{"formula": "AuKS", "sg": "Cmcm", "case": "electrons in the conduction band", "xc": "HSE06+SOC", "peak thermoelectric power factor per relaxation time at 600 K for a thermopower magnitude of 100 μV/K or more [×10¹⁰ W/(m K² s)]": 11, "peak thermoelectric power factor per relaxation time at 900 K for a thermopower magnitude of 100 μV/K or more [×10¹⁰ W/(m K² s)]": 24}